Task: estimate the HSE06 result for rubidium ruthenium oxide (Rb3RuO5) (P3121, #152).
Answer: theoretical bandgap 1.68 eV

Q: What does HSE06 give for TlSO2Br (Pmmn, #59)?
A: The theoretical bandgap is 2.65 eV.

Task: estimate the r2SCAN result for NaCs2PO4 (P21/m, #11).
Answer: theoretical bandgap 5.31 eV

Task: estimate the HSE06 result for ReIn2H5 (I4mm).
Answer: theoretical bandgap 1.67 eV

Q: What does HSE06 give for UPoO (P4/nmm, #129)?
A: The theoretical bandgap is 0.12 eV.

Q: What does HSE06 give for sodium terbium yttrium selenide (Na4Tb3YSe8) (R-3m, #166) (remark: 4f levels left out)?
A: The theoretical bandgap is 2.61 eV.

Q: What does HSE06 give for BiAs2S4 (P1, #1)?
A: The theoretical bandgap is 1.84 eV.

When LiZnAs (F-43m) is measured, the band gap is 1.51 eV.
Q: What does GW (G₀W₀@r2SCAN) give for half-Heusler lithium zinc arsenide?
A: The theoretical bandgap is 1.71 eV.